Computed values

| compound | space group | case | functional | result |
|---|---|---|---|---|
| C | Fd-3m | P–Sn defect pair (P(C)–Sn(C)) | DFT-HSE06 | binding energy (positive if they attract) (P_C(+1) + Sn_C(0) → P_C–Sn_C(+1)) -2.58 eV |
| wurtzite GaN | P63mc | Al on Ga's site next to Zn on Ga's site | DFT-HSE06 | binding energy (positive if they attract) (Al_Ga(0) + Zn_Ga(0) → Al_Ga–Zn_Ga(0)) 0.01 eV; binding energy (positive if they attract) (Al_Ga(0) + Zn_Ga(-1) → Al_Ga–Zn_Ga(-1)) 0.03 eV |